Calculated properties

r²SCAN gives a Zn atom (bonded to 4 O; 3.55 Å from the defect) at interstitial H (charge +1; as a hydroxyl; nearest metals Zn at 2.4 Å, Zn at 2.5 Å, Zn at 2.6 Å, In at 2.7 Å and Zn at 2.9 Å) in amorphous InGaZnO4 (remark: not checked against measurements; a learned potential made the glass; includes a lasting rearrangement of the glass; without the cell's charged background, about 0.2 eV higher per unit of positive charge; with the core hole its sign may differ) an initial-state zinc 1s core-electron binding energy minus its mean value in the film without defects of -0.20 eV and a Zn 1s binding energy shift in the initial-state approximation, relative to the same atom without the defect of -0.01 eV.